DFT results

formula	symmetry	system	method	remark	result
orthorhombic Mn$_{4}$Ce$_{3}$Si$_{4}$	Immm	-	DFT (r2SCAN)	the magnetic order is undecided	largest atomic moment 3.61 μB; magnetisation 0.05 T; size of the spin polarisation at Fermi level 17 %
tetragonal CuPd$_{2}$La	I4/mmm	(114)-oriented surface	DFT (r2SCAN)	-	work function 2.99 eV